α-cristobalite SiO2(101) with 4.9 single silanols per nm², reaction O-Y(MeCp)2* + H2O → O-Y(MeCp)(OH)* + MeCpH (co-reactant's ligand exchange; following O-H* + Y(MeCp)3 → O-Y(MeCp)2* + MeCpH; the grafted Y is bonded to one O and one OH of the surface), 1.63 nm² cell
functional: r2SCAN+rVV10
Y-C distance at the transition state (a bond that the reaction breaks, longest of 5): 2.96 Å
lower bound for the imaginary frequency ν‡ at the saddle point: 692 1/cm